Calculations on HfGe2TiO8 [C222] with PBE yield a calculated band gap Eg of 2.9 eV.